Calculated properties

According to r2SCAN, VCo2Pt2 in P4/m has an E_f of -0.29 eV per atom.

According to PBE, the lithium copper selenide LiCuSe in P6₃mc has an E_f of -0.65 eV per atom.

At the HSEsol level, the cadmium aluminum chloride CdAlCl₅ in I4̄ shows an E_f of -1.45 eV per atom.

According to r2SCAN, the gold thallium phosphide Au₂TlP₂ in Cmcm has an E_f of -0.20 eV per atom.

According to r2SCAN, TlLaOSe in P3̄m1 has an E_f of -2.28 eV per atom.

At the r2SCAN+rVV10 level, strontium magnesium tungstate in I4/m shows an E_f of -3.08 eV per atom.

According to r2SCAN, intermetallic MgIrIn₂ in Cmcm has an E_f of -0.32 eV per atom.

According to PBE, Sr2Cu3O6 in C2/m has an E_f of -1.44 eV per atom.

According to r2SCAN, intermetallic MnNi₆In in P6̄m2 has an E_f of -0.08 eV per atom.

At the PBE level, ZrGeTe in P4/nmm shows an E_f of -0.79 eV per atom.

According to PBE, TbCuZn in Pnma has an E_f of -0.34 eV per atom.

At the r2SCAN level, KTa(AsO4)2 in R-3 shows an E_f of -1.98 eV per atom.